DFT results

Task: estimate the PBE0-D3(BJ)/SMD//B3LYP-D4 with no outer waters result for the aqueous conversion of [Pb(C2H6O7P2)(H2O)3] (roughly square pyramidal, singlet, ligand bound by 2 phosphoryl O, protonated at alcohol O and phosphoryl O ×2) to [Pb(C2H6O7P2)(H2O)] (trigonal pyramidal, singlet, ligand bound by 2 phosphoryl O, protonated at alcohol O and phosphoryl O ×2) (balanced by liquid water; ligand, in any protonation state: 1-hydroxyethane-1,1-diphosphonate) (remark: not checked against measurements).
Answer: change in standard Gibbs free energy at 25 °C -10.3 kJ/mol

Q: What does ωB97M-V//ωB97X-D3(BJ) give for the gas-phase I-loss channel [SiClBr<sub>2</sub>I]⁺ → [SiClBr<sub>2</sub>]⁺ + I (remark: not checked against measurements)?
A: The dissociation energy D_0 is 0.87 eV.

Q: What does PBE0-D3(BJ) give for gaseous SiH2Et2?
A: The dipole moment μ is 0.83 D, the HOMO energy, E<sub>HOMO</sub> is -8.05 eV, the theoretical energy difference between the LUMO and the HOMO is 7.86 eV, the zero-point vibrational energy is 388.2 kJ/mol, the S°_298 is 361 J/(mol K) and the harmonic vibrational frequency of the most intense IR band is 2182 cm^-1.

Task: estimate the DFT-PBEsol result for antisite disorder in AuAl [P21/m] (long-range order parameter 0.00, where 1 is ordered and 0 random) (remark: the perfect host distorts too; the lattice partly rebuilt itself on relaxing; a cell changed shape, which a film might not allow; not fully relaxed).
Answer: RMS atomic displacement from lattice sites 1.13 Å and largest principal strain against the perfect crystal at equal volume (in any cell, uncertain by up to 2 points) 14.6 %

Task: estimate the rev-vdW-DF2 result for an adlayer of NO on Si-terminated tetragonal WSi2(112) (1.24 nm² cell) (remark: not checked against measurements; the surface itself rearranges; at best metastable in rev-vdW-DF2).
Answer: average adsorption energy per adsorbate at a coverage of 6.4 nm⁻² (negative if bound) -2.65 eV, average adsorption energy per adsorbate at a coverage of 7.2 nm⁻² (negative if bound) -2.57 eV and average adsorption energy per adsorbate at a coverage of 9.6 nm⁻² (negative if bound) -2.18 eV

Task: estimate the optB88-vdW//rev-vdW-DF2 result for the reaction CH* → C* + H* on Si-terminated C54-TiSi2(111) (remark: the same calculation in rev-vdW-DF2 missed its lab check).
Answer: activation energy from the adsorbed reactant 1.14 eV

Q: What does r2SCAN+rVV10 give for Ir_6 cluster on the clean m-HfO<sub>2</sub>(-111) surface (energetically preferred flat adsorption geometry)?
A: The closest Ir···Ir contact within the cluster is 2.33 Å, the nearest-neighbour distance to surface O is 1.92 Å, the net Bader charge of the cluster is -0.23 e, the μ<sub>spin</sub>(cluster), Hirshfeld is 1.9 Bohr magnetons and the energy to detach the cluster from the support with its shape held frozen (positive if bound) is 8.84 eV.

Task: estimate the HSE06-D3(BJ)//r2SCAN+rVV10 result for the reaction O-Hf(C5H5)(NMe2)2* + NH2 → O-Hf(C5H5)(NMe2)(NMeCH2)* + NH3 (hydrogen abstraction by a radical; following O-H* + HfCp(NMe2)3 → O-Hf(C5H5)(NMe2)2* + HNMe2; the grafted Hf is bonded to one O of the surface) on SiO<sub>2</sub>(101) surface (α-cristobalite) bearing 4.9 OH/nm² as single silanols (1.63 nm² supercell) (remark: not checked against measurements).
Answer: precursor-state adsorption energy before reaction (negative = bound) -0.16 eV, reaction energy after desorption of the gaseous product, relative to the separated reactants -0.78 eV, E<sub>rxn</sub> at the most stable site found (separated products vs. separated reactants) -0.83 eV, energy of the adsorbed products relative to the separated reactants, before desorption -1.03 eV and energy needed to release the adsorbed product into the gas phase 0.25 eV

Task: estimate the ωB97M-V/SMD//B3LYP-D4 result for the aqueous cleavage of the Ge-O bond of Ge(OH)3-OSi(OH)3 (a cluster model of SiGe's oxide) by water (3 further explicit waters, in pure water, associative path) (remark: this method missed its lab check).
Answer: gas-phase electronic contribution to the activation free energy at 25 °C -27.5 kJ/mol, continuum solvation contribution to the Gibbs energy of activation at 25 °C 2.4 kJ/mol, contribution of the zero-point energy change to the free energy of activation at 25 °C 18.0 kJ/mol, thermal enthalpy contribution to the Gibbs free energy of activation at 25 °C -8.3 kJ/mol and -TΔS term in the Gibbs free energy barrier at 25 °C 65.4 kJ/mol

Task: estimate the HISS result for an O-vacancy defect with H and F added, near the a-Al<sub>2</sub>O<sub>3</sub>/a-In<sub>3</sub>GaZn<sub>2</sub>O<sub>8</sub> heterointerface (0.4 Å into the a-Al<sub>2</sub>O<sub>3</sub> from interface 1) (remark: one site in one model; shallow levels aren't counted).
Answer: thermodynamically stable charge state for all Fermi levels in the gap of amorphous In<sub>3</sub>GaZn<sub>2</sub>O<sub>8</sub> 2 e

Task: estimate the DFT-PBEsol result for Ruddlesden-Popper Sr5Ti4O13 ((001) film clamped to the lattice of SrVO3, space group Ccce, the ideal Ruddlesden-Popper cell's axes a ≤ b, single domain at 0 K and fixed strain) (remark: the same calculation in r2SCAN+rVV10 missed its lab check).
Answer: average static permittivity ⟨ε<sub>s</sub>⟩ 99.9, total (electronic + ionic) out-of-plane dielectric constant 77.9, static ε<sub>r</sub> (E ∥ a) 111, zero-frequency dielectric constant for E ∥ b 111 and total (ionic + electronic) dielectric constant in the c direction 77.9

Q: What does ωB97M(2)//PBE0-D3(BJ) give for the gas-phase reaction SiHF3 → SiF3 + H?
A: The bond dissociation enthalpy (BDE) at 298 K is 419.0 kJ/mol.

Task: estimate the ωB97M-V//ωB97X-D3(BJ) result for the gas-phase ion-pair formation e⁻ + HfCl3(OiPr) → HfCl3⁻ + OiPr⁺ (rearranged) + e⁻ (remark: not checked against measurements).
Answer: thermochemical reaction threshold ΔE(0 K) 9.68 eV

Task: estimate the optB88-vdW//rev-vdW-DF2 result for the surface step CH<sub>3</sub>C(C)CH<sub>2</sub>* + O* → CH<sub>3</sub>C(C)CH* + OH* on the (110) face of molybdenum (remark: not checked against measurements).
Answer: reaction energy with each species adsorbed separately 0.66 eV

Task: estimate the DFT-r2SCAN result for an In atom (neighbours O at 2.05, 2.09, 2.11, 2.18 and 2.23 Å; nearest metal In at 3.26 Å; 2.74 Å from the defect) at an O vacancy (charge +1; the missing O was bonded to 3 In and 1 Zn; nearest metals In at 1.7 Å, Zn at 2.4 Å, In at 2.7 Å, In at 2.9 Å and In at 2.9 Å) in amorphous In-Zn oxide (In:Zn = 5:1) (remark: a learned potential made the glass; it may ionize in a larger cell; this form is never the stable one in HSE06).
Answer: s-projected atomic spin population (PAW sphere) 0.009 electrons, p-projected spin density integrated over the atomic PAW sphere 0.005 electrons and d spin density integrated over the atom's PAW sphere 0.003 electrons

Q: What does transition-state theory on RPBE//r2SCAN+rVV10 give for the etch step (*Si)GeF3 + HF(g) → *SiH + GeF4(g) (HF breaking the last Ge-Si back bond; once the site has reacted with 2 HF) on Si<sub>0.5</sub>Ge<sub>0.5</sub>(100)-(2×1) surface, each dimer atom capped by one H (starting geometry around one Ge atom: Ge-F bonds of 1.72, 1.74 and 1.74 Å, Ge-Si bond of 2.39 Å, in a cell of 1.22 nm²) (remark: r2SCAN+rVV10 missed its lab check on barriers; a lower path may exist; one random arrangement of the alloy)?
A: The log10(rate/s⁻¹) per free site, from the gas at 1 Torr and 25 °C is -29.1, the log10(rate/s⁻¹) per free site, from the gas at 1 Torr and 250 °C is -15.5 and the log10(rate/s⁻¹) per free site, from the gas at 1 Torr and 600 °C is -8.2.

Q: What does r2SCAN + a Boltzmann size-effect model give for RuSb [Pnma] ((001)-oriented single crystal, current direction [010], completely diffuse boundary scattering at the surfaces) (remark: not checked against measurements; its bulk resistivity comes from a calculation that missed its lab check)?
A: The thin-film resistivity at 295 K and 5 nm thickness is 42.1 μΩ·cm, the thin-film resistivity at 295 K and 10 nm thickness is 38.6 μΩ·cm and the thin-film resistivity at 295 K and 20 nm thickness is 37.1 μΩ·cm.

Q: What does ωB97X-D3(BJ) give for the reactant complex of the gas-phase reaction Hf(N(CH3)2)4 + cyclo[NHSiH2NHSiH2] → Hf(cyclo[NSiH2NHSiH2])(N(CH3)2)3 + HN(CH3)2 (singlet; second reactant: a molecular model of a silazane ring of two Si; surface modeled: silicon nitride)?
A: The length of the additional Hf-Si bond between the two reactants is 2.85 Å, the Mayer bond order of the additional Hf–Si bond between the two reactants is 0.20, the length of the additional Hf-H bond between the two reactants is 2.37 Å, the Mayer bond order of the additional Hf–H bond between the two reactants is 0.17, the length of the additional N-Si bond between the two reactants is 1.96 Å and the Mayer bond order of the additional N–Si bond between the two reactants is 0.70.

Task: estimate the B2GP-PLYP-D3(BJ)//ωB97X-D3(BJ) result for dissociative electron attachment to gas-phase CFClBr<sub>2</sub> yielding Br⁻ and CFClBr (remark: not checked against measurements).
Answer: thermochemical reaction threshold ΔE(0 K) -0.79 eV

Q: What does HSE06 ΔSCF on r2SCAN+rVV10 geometries give for a C atom (bonded to 3 H and Al) of intact adsorbed AlMeCl2 on Al<sub>2</sub>O<sub>3</sub> (amorphous, 7.2 surface OH per nm²) (at a coverage of 0.90/nm²) (remark: not checked against measurements; one small patch, and a learned potential made the glass; the surface is metastable, as it has a lower form)?
A: The core-level C 1s binding-energy shift (relative to C bonded to 3 H and Al in gaseous AlMeCl2) is -1.64 eV.

Task: estimate the rev-vdW-DF2 result for an ordered monolayer of the alkene C8H7F9 (Si-H* + R-CH=CH2 → Si-CH2CH2R*, R = 1H,1H,2H,2H-perfluorohexyl) on H-terminated Si(100)-(2×1) (one H per dimer atom) (remark: this kind of calculation missed its lab check).
Answer: molecular surface concentration (2.26 or 3.38, whichever has the lower energy per molecule) 2.26 molecules/nm²

Q: What does RPBE//rev-vdW-DF2 give for the reaction Ru(cymene)(chd)* → Ru(cyclo[C(C(CH3)2)CHCHC(CH3)CHCH])(chd)* + H* on Ru(0001) (chd: 1,3-cyclohexadiene, cymene: p-cymene)?
A: The transition-state energy referenced to the vapor-phase reactant is 1.48 eV.

Task: estimate the DFT-r2SCAN result for interstitial O atom in the vicinity of the SiO<sub>2</sub>/Si<sub>3</sub>N<sub>4</sub> interface (site in a-Si<sub>3</sub>N<sub>4</sub> at 2.9 Å from interface no. 1, coordinated by 2 Si in the +1 state and by 2 Si in the -2 state) (remark: one site in one model; includes a wider rearrangement of the stack; not converged with the cell's size; the same calculation in HSE06 missed its lab check).
Answer: effective correlation energy U_eff at charge state 0 2.52 eV and effective correlation energy U_eff at charge state -1 -0.37 eV

Q: What does DFT-r2SCAN give for an O atom (of a hydroxyl; neighbours Ga at 2.00 Å (which has 4 O), In at 2.28 Å (5 O), Zn at 2.37 Å (5 O); H at 0.974 Å; 0.97 Å from the defect) at interstitial H (charge +1; as a hydroxyl; nearest metals Ga at 2.4 Å, Zn at 2.8 Å, In at 2.8 Å, In at 3.4 Å and In at 3.5 Å) in In-Ga-Zn oxide (amorphous, 2:3:1 metal atomic ratio) (remark: not checked against measurements; a learned potential made the glass; without the cell's charged background, about 0.2 eV higher per unit of positive charge; with the core hole its sign may differ)?
A: The initial-state O 1s core-level shift (CLS) from the mean O binding energy in the defect-free film is 1.43 eV and the initial-state O 1s core-level binding energy shift relative to the same atom in the defect-free structure is 1.89 eV.

Task: estimate the harmonic transition-state theory on r2SCAN+rVV10//rev-vdW-DF2 result for the surface reaction CH<sub>3</sub>CHCH<sub>2</sub>_ads → CH<sub>3</sub>CCH<sub>2</sub>_ads + H_ads on TiN(100), N/Ti termination (remark: the same calculation in rev-vdW-DF2 missed its lab check on barriers).
Answer: log10(k<sub>f</sub>/s⁻¹) at 200 °C -2.0, log10(k<sub>f</sub>/s⁻¹) at 300 °C 0.5, log10(k<sub>f</sub>/s⁻¹) at 400 °C 2.2, log₁₀(k_−1/s⁻¹), reverse step, per site with θ = 1 for each reacting adsorbate, T = 300 °C 6.6 and log10 of the reactive sticking probability at 300 °C -10.6

Task: estimate the rev-vdW-DF2 result for acac adsorbed on Co/Si-terminated CoSi2(110) (acac: acetylacetonate) (remark: this method missed its lab check).
Answer: ΔE<sub>f</sub> (vs. CH<sub>4</sub>(g), H<sub>2</sub>O(g), H<sub>2</sub>(g)) 3.56 eV

Q: What does DLPNO-CCSD(T)/CBS//B3LYP-D4 plus ωB97M-V/SMD solvation give for the aqueous reaction HF + H16Si10 (SMILES [SiH2]1[SiH]2[SiH2][SiH]3[SiH2][SiH]1[SiH2][SiH]([SiH2]2)[SiH2]3) → H17FSi10 (SMILES F[SiH]1[SiH2][SiH]2[SiH2][SiH]([SiH3])[SiH2][SiH]([SiH2]1)[SiH2]2) (non-ionized species at 1 mol·L⁻¹ in pure water, solvent not modeled explicitly) (remark: checked against only a few measurements; the continuum hydrates HF too weakly)?
A: The Gibbs free energy of reaction at 25 °C is -46.2 kJ/mol.

Task: estimate the ωB97M-V/SMD//B3LYP-D4 with 12 explicit outer waters result for the acid dissociation [Ga(C<sub>2</sub>H<sub>6</sub>O<sub>7</sub>P<sub>2</sub>)(H<sub>2</sub>O)<sub>4</sub>]⁺ ⇌ [Ga(C<sub>2</sub>H<sub>6</sub>O<sub>7</sub>P<sub>2</sub>)(OH)(H<sub>2</sub>O)<sub>3</sub>] + H⁺ in water (ligand, in any protonation state: 1-hydroxyethane-1,1-diphosphonate) (remark: this method missed its lab check; the method's mean absolute error on like measurements is 1.6 log units).
Answer: acid ionization constant (pK_a) at 25 °C 4.8 and standard free energy of reaction (ΔG°_r, 25 °C) 27.5 kJ/mol

Q: What does r2SCAN+rVV10 give for antipolar orthorhombic (Pbca) ZrO2 with Gd on 3.12% of the cation sites and F on 1.56% of the anion sites (stress-free, one quasi-random Zr31GdO63F cell) (remark: not checked against measurements)?
A: The energy above the polar orthorhombic phase (Pca2_1) is -12.5 meV per formula unit.

Q: What does ωB97M-V//ωB97X-D3(BJ) give for the gas-phase dissociative ionization e⁻ + Nb(vinyl)Cl4 → NbCl4 + C2H3⁺ + 2 e⁻ (remark: not checked against measurements; far from the other functionals)?
A: The thermochemical reaction threshold ΔE(0 K) is 10.35 eV.

Q: What does ωB97M-V//ωB97X-D3(BJ) give for gaseous CrOBr (name: bromooxochromium) (remark: not checked against measurements; a ground state's spin is unsure)?
A: The adiabatic ionisation energy is 9.19 eV.

Q: What does PBE0-D3(BJ)//ωB97X-D3(BJ) give for the gas-phase dissociative ionization e⁻ + AlH3(NHMe2) → AlH3⁺ + HNMe2 + 2 e⁻ (remark: not checked against measurements)?
A: The thermochemical reaction threshold ΔE(0 K) is 11.59 eV.